Simulation summary

r²SCAN predicts that TaP2 [#12] has a lowest optical phonon frequency at Γ (imaginary shown as negative) of 145.2 1/cm.
PBEsol gives scheelite-type KTcO4 (remark: without LO-TO splitting) a top zone-centre optical mode of 922 1/cm.
r2SCAN+SOC gives YPdZnGe2 [I-4m2] (on the lattice of YPdZnSi2) an average DOS within approximately ±0.2 eV of the Fermi level of 0.188 states/eV per atom.
WC gives SrIr2Zn [#166] a calculated VBM–CBM gap of 0.0 eV.
BLYP predicts that BaScSiF [#129] has a calculated VBM–CBM gap of 0.6 eV.
PBEsol predicts that SrLaYAg [P4mm] has a density of 5.601 g cm⁻³, an average nearest-neighbor distance of 3.251 Å, an a of 3.703 Å, a unit-cell parameter c of 9.154 Å and an average of the 13 shortest interatomic distances from the Sr site of 3.696 Å.
r²SCAN gives MgGeAs2 [#33] a density of 4.141 g cm⁻³, an average nearest-neighbor distance of 2.469 Å, an a of 7.017 Å, a lattice parameter b of 8.380 Å, a unit-cell parameter c of 6.733 Å and an average of the 4 shortest interatomic distances from the As site of 2.528 Å.
revTPSS predicts that In4As3Bi [P-43m] has a mean atomic volume of 31 A^3/atom.